Calculated properties

DFT (PBE) predicts that In2GaAlO6 [P-6m2, hexagonal] (+3% uniaxial strain along [0001], other dimensions held) has a strain energy of 8.066 meV per atom and a uniaxial stress (tension positive) of 7.755 GPa.
PET-MAD-S 1.6 (machine-learned potential) gives β-Sn3N4 [P63/m, hexagonal] a VRH shear modulus G of 33.81 GPa, a Young's modulus (Voigt–Reuss–Hill average) of 92.46 GPa, a C11 of 150.4 GPa, a C12 of 106.0 GPa, a C13 of 71.44 GPa and a C33 of 257.3 GPa. Measurements on Sn3N4 (γ, spinel, Fd-3m) find a shear modulus of 64 GPa (nanoindentation).
GFN1-xTB (tight binding) predicts that fluorite-type CoSi2 (-1.5% biaxial strain in the (110) plane) has a strain energy of 4.582 meV per atom and a mean biaxial stress (tension positive) of -3.903 GPa.
DFT (PBE) predicts that YAlO3 [R-3, rhombohedral] has a harmonic average of the effective mass of holes over crystal directions of 1.769 mₑ.
PBEsol+U gives NiAlF5 [C2/m] a maximum local spin moment of 1.808 Bohr magnetons.
DFT (r2SCAN) predicts that Cd2TeSe [P-4m2, tetragonal] has an effective mass of electrons of 0.09 mₑ.
PET-MAD-S 1.6 (machine-learned potential) gives La4N3F3 [P2/m, monoclinic] a formation energy from the elements of -2.66 eV atom⁻¹.
DFT (PBE) predicts that LiMgAs [F-43m] (-0.75% uniaxial strain along [001]) has a V/N of 19.8 Å3/atom.
DFT (PBEsol) predicts that KClF2 [R-3m] has a formation energy from the elements of -1.71 eV atom⁻¹.
LAK predicts that Ga3Al3PSb5 [P3m1, trigonal] has an effective mass of electrons of 0.21 mₑ.
DFT (PBEsol) predicts that MgO [F-43m] has a VRH shear modulus G of 46.23 GPa, a Young's modulus (Voigt–Reuss–Hill average) of 123.1 GPa, a C11 of 147.9 GPa, a C12 of 108.9 GPa and a C44 of 81.34 GPa. Experimentally, MgO (periclase, Fm-3m) has a shear modulus of 129.4 GPa. Experimentally, MgO (rock-salt, Fm-3m) has a Young's modulus of 300 GPa.
GLLB-SC gives cubic SnTiO3 [Pm-3m, cubic] (on the lattice of PbTiO3) a theoretical min. direct gap of 2.209 eV.
PBE+D3(BJ) gives WMoS2Se2 [P-6m2, hexagonal] a bulk modulus B of 60 GPa.
rev-vdW-DF2 predicts that BiMnS3 [C2/m, monoclinic] (+1.5% biaxial strain in the (010) plane) has a maximum local spin moment of 2.585 Bohr magnetons, a strain energy of 1.371 meV per atom and a mean biaxial stress (tension positive) of 0.763 GPa.
DFT (r2SCAN) predicts that Sr3HfTi2O9 [P4/mmm] (+1% biaxial strain in the (100) plane, other dimensions held) has an effective mass of electrons of 0.69 mₑ.
PBE+D3(BJ) gives NbReS4 [P-6m2, hexagonal] a formation energy from the elements of -0.80 eV atom⁻¹.